Calculated properties

O-deficient site (V_O) with 2 H added, close to the a-Al₂O₃/a-SiO₂ interface (2.1 Å from interface 1 on the amorphous Al₂O₃ side) was studied in r²SCAN (remark: one site in one model; not checked against measurements), where its binding energy (positive if bound) relative to 2 separate atoms of interstitial H 2.1 Å into the amorphous Al2O3 (Fermi level at the CBM of amorphous Al2O3) equals -0.34 eV.